optB88-vdW//r2SCAN+rVV10 run on clean Cu(111), reaction [C6H13S]* + Hf(NMe2)4 → NMe2* + [C6H13S]Hf(NMe2)3 (Hf(NMe2)4 = tetrakis(dimethylamido)hafnium) at a full inhibitor layer of hexanethiol (bound by HexSH → C6H13S* + ½ H2; 6.1 per nm²), less one molecule per cell,, 1.48 nm² cell (remark: not checked against measurements; from a constrained structure, not a true saddle) finished: apparent activation energy relative to the separated reactants = 5.06 eV, activation energy Ea referenced to the adsorbed state = 5.87 eV
r2SCAN+rVV10 run on bare Mo(110), reaction MoCl5 → MoCl5* (between the inhibitors) at a full inhibitor layer of butanethiol (bound by BuSH → C4H9S* + ½ H2; 5.9 per nm²), 1.54 nm² cell (remark: not checked against measurements; the inhibitors move aside, over an unknown barrier; the top may be a constrained point on the way into the layer) finished: apparent activation energy relative to the separated reactants = 0.87 eV